First-principles data

MS2 run on V2W7 (space group P-3m1) finished: density of states N(E) averaged over approximately EF ± 0.2 eV = 0.385 states/eV per atom
r2SCAN run on Cu2Pd5Cr (space group I4/mmm) (remark: not the ground state) finished: density of states N(E) averaged over approximately EF ± 0.2 eV = 0.947 states/eV per atom, DOS spin polarization near EF = 38.49 %, Voigt–Reuss–Hill shear modulus = 54.50 GPa, VRH Young's modulus = 147.6 GPa, elastic stiffness constant C11 = 218.9 GPa, elastic stiffness constant C12 = 135.3 GPa